Calculated properties

According to DFT (LDA), a neutral vacancy on the Se sublattice (V_Se) in Pb5S3Se2 (space group C2/m) (supercell size: 30 atoms, reference: pure elements) (remark: doubtful: it includes the strain energy of another functional's geometry) has an E_form of 2.55 eV.

According to LAK, WPt (space group P4/mmm) has an electronic density of states near the Fermi level (within about 0.4 eV) of 0.668 states/eV per atom.

At the DFT-PBEsol level, the (100) surface of beta-SrSi2 (space group I41/amd) (4.4 Å film) (remark: doubtful) shows an electronic density of states near the Fermi level (within about 0.2 eV) of 0.618 states/eV per atom.

Experimentally, SiO2 (amorphous) has a mean surface energy of 0.259 J/m² (296 K, surface enthalpy, dried precipitated silica gel, heat of solution calorimetry). At the r2SCAN+D3(BJ) level, the (0 0 1) face of stishovite (silica) (space group P42/mnm) (slab thickness = 6.7 Å) shows a γ_surf of 3.32 J m-2.

Experiment gives undoped S (Fddd) a band gap of 2.65 eV (direct). According to PBE0, I at a substitutional site (I_S) in sulfur (S) (space group P3221) (1/27 substitution) (remark: doubtful) has a computed largest gap near E_F of 1.990 eV.

According to WC, neutral antisite Sc on the Y sublattice (Sc_Y) in YSc2InN4 (space group I-4m2) (calculated in a cell of 32 atoms) has a computed largest gap near E_F of 0.696 eV and a computed energy gap between occupied and unoccupied states of 0.696 eV.

According to optB88-vdW, a nanosheet of Hf2Zr2Se5Te3 (space group Pm) (2-layer) has a computed band gap E_g of 0.00 eV.

According to DFT-PBE, the (0001) face of α-quartz germanium dioxide (space group P3121) (slab thickness = 5.6 Å) (remark: doubtful: it includes the strain energy of another functional's geometry) has a γ_surf of 1.73 J m-2.

According to DFT-PBE, Sb substituting for Si (next to 4 Si) in Si5Ge3 (space group P-43m) (1 in 40) has a cell length a of 5.580 angstrom, an average distance from the impurity site to the 4 nearest atoms of 2.593 angstrom and a lattice volume change on a per-atom basis of 0.783 %.

At the r2SCAN+D3(BJ) level, Pt4Tl2Bi3I3 (space group Cm) shows a cell length a of 14.42 angstrom, a length of lattice vector b of 7.941 angstrom, a lattice constant c of 5.982 angstrom, a volumetric mass density of 10.66 g/cm³, a mean nearest-neighbor separation of 2.756 angstrom and a ∠(a, c) of the conventional cell of 91.46 °.

According to DFT-PBEsol, a nanosheet of BiSbS3 has a heat of formation of -0.32 eV/atom.

At the DFT (LDA) level, rhombohedral boron nitride shows an electron effective mass of 0.49 m_e.

According to DFT-PBEsol, a neutral vacancy on the Al sublattice (V_Al) in GaAlNP (space group Pmm2) (supercell size: 32 atoms, reference: pure elements) (remark: doubtful: it includes the strain energy of another functional's geometry) has an E_form of 3.84 eV.

At the PET-MAD-S 1.6 (machine-learned potential) level, NaAgSc2Te4 (space group P4/mmm) shows a heat of formation of -1.02 eV/atom.

In experiments on AlAs (F-43m), the electronic permittivity is 8.16 (zincblende) and the refractive index is 2.95 (at 850 nm). At the DFT-PBEsol level, aluminum arsenide (AlAs) shows a direction-averaged optical dielectric constant of 9.593, a static refractive index n(0) averaged over directions of 3.097 and a linear birefringence (e-ray index minus o-ray index) of 0.000.

According to DFT-PBE, the (1 1 0) face of niobium phosphide (NbP) (space group I41md) (slab thickness = 5.9 Å) (remark: doubtful: it includes the strain energy of another functional's geometry) has a γ_surf of 2.20 J m-2.